Computed values

[r2SCAN+rVV10] six-coordinate site of α-AlF3(01-12), top Al atom (originally bonded to 6 F) carrying 1 CH3COO (the surface has 1 F fewer), cell area 1.92 nm²: q_Bader(Al) = 2.65 e, total Bader charge on the ligands = -0.83 e, displacement of the Al atom toward the vacuum = -0.13 Å, smallest bond length linking the aluminum atom to the surface = 1.79 Å, number of unbroken bonds between the Al atom and the surface = 5